[DFT-HSE06] HfZrO4 (Pc), Si_{Hf}-W_{Hf} pair, polar orthorhombic phase, Hf and Zr in alternate (001) planes, charge +1, spin 1/2, about C1 symmetry, nucleus: Zr with 7 O at 2.05 to 2.26 Å, 3.38 Å from the atom with the most spin (remark: hardly checked against measurements for such a metal; the isotropic part lacks core polarization): axial hyperfine parameter b of ⁹¹Zr (defined by A∥ = a + 2b) = 0.72 MHz